Computed values

[r²SCAN+rVV10] unsupported 8-cation-layer ZrO2 (112) slab cleaved from the tetragonal P42/nmc phase, hkl in the 3.6 × 3.6 × 5.2 Å cell setting, 3 H2O/37 Å² adsorbed on each face (remark: not checked against measurements; it may have no barrier to the lower form; only metastable): surface stress along the 5.08 Å cell edge (tensile positive) = -1.03 N/m, surface stress in the in-plane direction orthogonal to the 5.08 Å edge of the surface cell (positive values tensile) = 0.63 N/m, absolute in-plane shear surface stress parallel to the 5.08 Å cell edge = 0.14 N/m